DFT results

crystal	symmetry	case	functional	remark	result
amorphous Si₄₄N₆₂H₂₆ (a model of SiN:H at 20 at.% H concentration)	-	one H2O molecule, most stable site in a single supercell, center 2.12 Å from the nearest unperturbed host atom, shortest guest–host distance d(H–N) = 1.88 Å	rev-vdW-DF2 on r2SCAN+rVV10 geometries	not checked against measurements; the glass is a bond-switching model; for the intact gas, which may also react with the glass	solution energy (from the free gas, negative if bound) -0.32 eV
an extra Ru atom in amorphous Ru70Ta30	-	relaxed from the largest voids, mean over sites	RPBE on r2SCAN geometries	not checked against measurements; a learned potential made the glass	solution energy (against bulk Ru) 0.11 eV
Ti₃SiC₂ (titanium silicocarbide)	P6₃/mmc, #194	Al incorporated on the Si sublattice (AlSi)	DFT (r2SCAN)	not checked against measurements	solution energy (against bulk Al and bulk Si) 0.24 eV
AlMo₃	Pm3̄n, #223	O interstitial defect (Oᵢ), ground-state site, O source: H₂O, by-product: H₂	RPBE on rescaled r2SCAN geometries	not checked against measurements	solution energy (without zero-point energy) 2.73 eV; solution energy (with zero-point energy from r2SCAN) 2.55 eV